{"formula": "hydroxylated hexagonal La₂O₃(0001) slab with a surface OH concentration of 10.0 nm⁻²", "case": "reaction O-H* + Ru(EtCp)2 → O-Ru(EtCp)* + EtCpH (Ru(EtCp)2 = bis(ethylcyclopentadienyl)ruthenium), 1.20 nm² supercell, gas pressure 10 Pa", "xc": "transition-state theory on HSE06-D3(BJ)//r²SCAN+rVV10", "remark": "not checked against measurements; the slab has a lower form; the surface has many forms, and lower ones may exist", "kB T² d ln k_des/dT for the gaseous product at 250 °C [eV]": 0.67, "decadic logarithm of the rate constant for release of the gaseous product from the surface in s⁻¹ at 250 °C": 12.6}
{"formula": "bare Cu(100)", "case": "reaction Ru(EtCp)2 → C14H17Ru* + H* (by C-H scission; Ru(EtCp)2 = bis(ethylcyclopentadienyl)ruthenium) at a full inhibitor layer of (dimethylamino)trimethylsilane (bound by SiMe3(NMe2) → SiC5H14N* + ½ H2; 2.0 per nm²), 1.01 nm² cell, gas at 10 Pa", "xc": "transition-state theory on optB88-vdW//r²SCAN+rVV10", "remark": "not checked against measurements; assumes that the H is carried off; crowded by its periodic images; with estimated vibrations", "base-10 logarithm of the per-site net rate in s⁻¹ at 150 °C, assuming no competing reactions": -14.3, "base-10 logarithm of the per-site net rate in s⁻¹ at 250 °C, assuming no competing reactions": -11.7, "base-10 logarithm of the per-site net rate in s⁻¹ at 350 °C, assuming no competing reactions": -9.9}
{"formula": "hydroxylated w-ZnO(0001) with 5.6 bridging OH nm⁻²", "case": "bis(ethylcyclopentadienyl)ruthenium adsorbed on a full inhibitor layer of aniline (bound by aniline + OH* → C6H6N* + H2O; 4.9 per nm²), slab cell with a surface area of 1.44 nm²", "xc": "rev-vdW-DF2//r²SCAN+rVV10", "remark": "not checked against measurements; the polar slab has an unscreened field", "adsorption energy for molecular (undissociated) adsorption, negative if favourable [eV]": -0.68}
{"formula": "clean (110) surface of tungsten", "case": "reaction Hf(MeCp)2Me2 → C14H19Hf* + H* (by C-H scission; Hf(MeCp)2Me2 = dimethylbis(methylcyclopentadienyl)hafnium) at a full inhibitor layer of acetylacetone (enol) (bound by Hacac → C5H7O2* + ½ H2; 2.7 per nm²), 1.48 nm² supercell, gas pressure 10 Pa", "xc": "transition-state theory on rev-vdW-DF2//r²SCAN+rVV10", "remark": "not checked against measurements; a product has no bond to the surface, and might desorb; assumes that the H is carried off; with estimated vibrations", "base-10 logarithm of the per-site net rate in s⁻¹ at 150 °C, assuming no competing reactions": -18.1, "base-10 logarithm of the per-site net rate in s⁻¹ at 250 °C, assuming no competing reactions": -15.3, "base-10 logarithm of the per-site net rate in s⁻¹ at 350 °C, assuming no competing reactions": -13.3}
{"formula": "TiN (100), bare", "case": "(dimethylamino)dimethyl(octyl)silane adsorbed, slab cell with a surface area of 1.78 nm²", "xc": "RPBE//r²SCAN+rVV10", "remark": "not checked against measurements; crowded by its periodic images", "adsorption energy for molecular (undissociated) adsorption, negative if favourable [eV]": 1.10}
{"formula": "clean (0001) surface of ruthenium", "case": "reaction C11H19O2* + H2O → Hthd + OH* at a full inhibitor layer of 2,2,6,6-tetramethyl-3,5-heptanedione (enol) (bound by Hthd → C11H19O2* + ½ H2; 1.9 per nm²), slab cell with a surface area of 1.57 nm²", "xc": "rev-vdW-DF2//r²SCAN+rVV10", "remark": "r2SCAN+rVV10 missed its lab check on layers' densities and losses; the reference surface relaxed to a lower form", "ETS − EIS, with the adsorbed state as initial state (IS) [eV]": 0.53, "transition-state level, with the zero of energy at the separated reactants [eV]": -0.66, "energy change of reaction from isolated reactants to adsorbed products [eV]": -0.72, "overall energy change of reaction from isolated reactants to isolated products [eV]": 0.34, "E_des of the gaseous product [eV]": 1.05}
{"formula": "a-HfO₂ with an OH site density of 6.7 sites/nm²", "case": "tetraisopropoxohafnium adsorbed on a full inhibitor layer of acetic acid (bound by AcOH + OH* → C2H3O2* + H2O; 6.7 per nm²), less one molecule per cell,, slab cell with a surface area of 1.19 nm²", "xc": "rev-vdW-DF2//r²SCAN+rVV10", "remark": "not checked against measurements; a better pose may have been missed; crowded by its periodic images; one patch of a glass that a learned potential made", "adsorption energy for molecular (undissociated) adsorption, negative if favourable [eV]": -0.78}
{"formula": "a-Al₂O₃ with an OH site density of 7.2 sites/nm²", "case": "reaction MoCl5 → MoCl4* + Cl* at a full inhibitor layer of benzoic acid (bound by PhCOOH + OH* → C7H5O2* + H2O; 4.5 per nm²), 1.11 nm² supercell, gas pressure 10 Pa", "xc": "transition-state theory on rev-vdW-DF2//r²SCAN+rVV10", "remark": "not checked against measurements; from a constrained structure, not a true saddle; one patch of a glass that a learned potential made; the final products' energy is unknown; the slab has a lower form; with estimated vibrations", "base-10 logarithm of the per-site net rate in s⁻¹ at 250 °C, assuming no competing reactions": -46.8, "base-10 logarithm of the per-site net rate in s⁻¹ at 400 °C, assuming no competing reactions": -36.9, "base-10 logarithm of the per-site net rate in s⁻¹ at 550 °C, assuming no competing reactions": -30.6}
{"formula": "(110)-oriented silicon terminated with one hydrogen per topmost surface atom", "case": "reaction Mo(CO)6 → Mo(CO)5* + CO, 1.25 nm² supercell, gas pressure 10 Pa", "xc": "transition-state theory on ωB97M-V//r²SCAN+rVV10", "remark": "r2SCAN+rVV10 missed its lab check on sticking probabilities", "Arrhenius activation energy Ea with the adsorbed state as initial state, T = 250 °C [eV]": 1.38, "log10 of the first-order rate constant for reaction of the adsorbed species, in s⁻¹, at 250 °C": -0.2, "log10 of the reverse rate constant in s⁻¹ at 250 °C": 4.0, "log10 of the reaction probability at 250 °C": -13.9}
{"formula": "Ge(100)-(2×1), with one H on each dimer atom", "case": "reaction Ge-H* + B2H6 → Ge-B2H5* + H2, 1.28 nm² cell, gas at 10 Pa", "xc": "transition-state theory on optB88-vdW//r²SCAN+rVV10", "remark": "not checked against measurements; other bonds change too", "decadic logarithm of the rate constant for release of the gaseous product from the surface in s⁻¹ at 250 °C": 12.2}
{"formula": "clean (110) surface of molybdenum", "case": "MoO2Cl2 adsorbed on a full inhibitor layer of 1,2,4-triazole (bound by triazole → C2H3N3*; 2.6 per nm²), slab cell with a surface area of 1.54 nm²", "xc": "r²SCAN+rVV10", "minimum adsorbate–surface Mo–Mo distance [angstrom]": 2.84}
{"formula": "clean CoSi₂(111) terminated by a Si-Co-Si trilayer", "case": "reaction C5H14NSi* → CH3* + C4H11NSi* at a full inhibitor layer of (dimethylamino)trimethylsilane (bound by SiMe3(NMe2) → SiC5H14N* + H*; 2.7 per nm²), slab cell with a surface area of 1.10 nm²", "xc": "transition-state theory on optB88-vdW//r²SCAN+rVV10", "remark": "r2SCAN+rVV10 missed its lab check on layers' densities and losses; with estimated vibrations", "kB T² d ln k_fwd/dT at 250 °C [eV]": 2.60, "log10 of the forward reaction rate constant in s⁻¹, T = 250 °C": -12.1}
{"formula": "amorphous Ta2O5 with 4.7 OH per nm², carrying the product of O-H* + MoOCl4 → O-MoOCl3* + HCl", "case": "reaction MoOCl3* + H2 → MoHOCl2* + HCl, 1.27 nm² cell", "xc": "optB88-vdW//r²SCAN+rVV10", "remark": "not checked against measurements; one patch of a glass that a learned potential made; the precursor's own reaction is doubtful; the slab has a lower form", "energy change of reaction from isolated reactants to adsorbed products [eV]": 0.64, "overall energy change of reaction from isolated reactants to isolated products [eV]": 1.10, "E_des of the gaseous product [eV]": 0.46}
{"formula": "disordered RuO₂ layer on Ru(0001), with 3.8 OH per nm² (a model of ruthenium's native oxide)", "case": "dimethylbis(methylcyclopentadienyl)hafnium adsorbed, slab cell with a surface area of 1.57 nm²", "xc": "optB88-vdW//r²SCAN+rVV10", "remark": "not checked against measurements; its electronic state is in doubt; one patch of a glass that a learned potential made", "adsorption energy for molecular (undissociated) adsorption, negative if favourable [eV]": -1.37}
{"formula": "amorphous WO₃ with an OH density of 4.1 nm⁻², as a model of native W oxide", "case": "reaction C6H11* + H2O → C6H12O + H* at a full inhibitor layer of 3-hexyne (bound by hexyne + H* → C6H11*; 2.7 per nm²), 1.46 nm² supercell, gas pressure 10 Pa", "xc": "transition-state theory on r²SCAN+rVV10", "remark": "this method missed its lab check on layers' densities and losses; an approximate top, which may be no true saddle; one patch of a glass that a learned potential made; with estimated vibrations", "log10 of the attempt frequency for reaction from the adsorbed state in s⁻¹ at 250 °C": 13.4, "log10 of the first-order rate constant for reaction of the adsorbed species, in s⁻¹, at 250 °C": -8.3}
{"formula": "amorphous Si2N2O with 1.7 NH2, 3.4 OH and 3.4 NH per nm²", "case": "tetrakis(dimethylamido)hafnium adsorbed on a full inhibitor layer of (dimethylamino)trimethylsilane (bound by SiMe3(NMe2) + H* → SiC3H9* + C2H7N; 2.5 per nm²), less one molecule per cell,, 1.18 nm² cell", "xc": "transition-state theory on rev-vdW-DF2//r²SCAN+rVV10", "remark": "not checked against measurements; one patch of a glass that a learned potential made; the slab has a lower form; with estimated vibrations", "Arrhenius activation energy of molecular desorption at 250 °C [eV]": 0.64, "log10 of the rate coefficient for molecular desorption in s⁻¹ at 150 °C": 11.5, "log10 of the rate coefficient for molecular desorption in s⁻¹ at 250 °C": 13.0}